Calculated properties

r2SCAN run on non-crystalline InGaZnO4 formed by cooling at 270 kelvin per picosecond, In atom (bonded to 6 O; 3.64 Å from the defect) at an O vacancy holding one H (charge +1; as H on metal; the missing O was bonded to 1 In and 2 Zn; nearest metals Zn at 1.8 Å, In at 2.2 Å, Zn at 2.3 Å, In at 2.8 Å and Ga at 3.1 Å) (remark: such values missed their lab check, which had only other elements; a learned potential made the glass; includes a lasting rearrangement of the glass; the sign means little, as η is near 1) finished: quadrupole coupling C_Q of ¹¹⁵In = -172 MHz, field-gradient asymmetry η = 0.96